Simulation summary

PrRhSi₂ (space group Cmcm)
functional: r²SCAN
closest Rh–Si contact distance: 2.36 Å
closest Pr–Si contact distance: 3.19 Å

CaLa₂YRu (space group P4/mmm)
functional: r²SCAN
closest La–Ru contact distance: 2.79 Å
closest Y–Ru contact distance: 2.80 Å
closest Ca–Y contact distance: 3.95 Å

BaMgIn2Al (space group I-4m2)
functional: r²SCAN
closest In–Al contact distance: 2.89 Å
closest Mg–In contact distance: 2.89 Å
closest Ba–In contact distance: 3.66 Å

C₁₃H₁₂O₂S₂ (space group P1̄)
functional: r2SCAN+rVV10
closest C–H contact distance: 1.08 Å
smallest carbon–carbon separation d_min: 1.39 Å
closest O–S contact distance: 1.50 Å